| formula | system | method | remark | impurity segregation energy with respect to a substitutional lattice site in bulk MoSi2 (negative if bound) [eV] |
|---|---|---|---|---|
| P substituting for Mo at the (114)[1-10] symmetric tilt grain boundary in C11b MoSi2 | substituting on the most open Mo site, one solute atom per 0.81 nm² | r2SCAN | not checked against measurements; the solute relaxes over 1 Å off that site | -2.82 |